First-principles data

1. zinc-blende SiGe (F-43m), interstitial Ta, an ordered alloy, in the lowest form on its migration path: DFT (r2SCAN) (remark: not checked against measurements) V_rel (q = +1, E_F = VBM) 11.9 Å^3, charge-state +1 relaxation volume, Fermi level pinned to the conduction band edge 9.1 Å^3